With DFT (r2SCAN), we obtain for a Ta(Si) center in zircon-type hafnium silicate (remark: the spin is unsure) a local magnetic moment on the Ta atom in charge state -2, within its PAW sphere of 0.64 Bohr magnetons and a local magnetic moment on the Ta atom in charge state -4, within its PAW sphere of 0.43 Bohr magnetons.